When the first transition state in the aqueous cleavage of the Ge-O bond of Ge(OH)F2-OSiH3 (a cluster model of SiGe's oxide) by H3PO4 (3 further explicit waters, etchant at 1 mol/L, associative path; at this point: Ge-O forms and H transfer) is calculated with ωB97M-V/SMD//B3LYP-D4, the Ge-O Wiberg bond order (bond to the leaving group) is 0.76, the intrinsic atomic orbital charge on the central Ge is 1.85 e, the intrinsic atomic orbital charge on the leaving O is -0.97 e and the Ge-O Wiberg bond order (forming bond) is 0.25.